DFT results

With r²SCAN, we obtain for a Ga atom (bonded to 5 O; 3.31 Å from the defect) at an O vacancy holding one H (charge +1; as H on metal; the missing O was bonded to 1 In, 1 Ga and 2 Zn; nearest metals Zn at 1.8 Å, In at 2.2 Å, Zn at 2.3 Å, Zn at 3.0 Å and Ga at 3.1 Å) in amorphous InGaZnO₄ quenched at 3 K/ps (remark: such values missed their lab check; a learned potential made the glass) a quadrupole coupling C_Q of ⁷¹Ga of 7.6 MHz and a field-gradient asymmetry η of 0.48.